DFT results

Calculations on the reaction O-GaMe2* + N2O → O-GaMe(OMe)* + N2 (oxidant's insertion; following O-H* + GaMe3 → O-GaMe2* + CH4; the grafted Ga is bonded to one O and one OH of the surface) on OH-terminated β-Ga$_{2}$O$_{3}$(010) with 5.8 terminal OH/nm² plus 5.8 bridging OH/nm² (1.37 nm² surface cell) with r²SCAN+rVV10 yield a d(Ga–O) at the TS (bond formed) of 2.09 angstrom, a d(C–O) at the TS (bond formed) of 2.22 angstrom, a TS bond length of the Ga–C bond that is cleaved of 2.16 angstrom, a TS bond length of the O–N bond that is cleaved of 1.50 angstrom and a ν$_{i}$(TS), lower bound of 756 cm-1.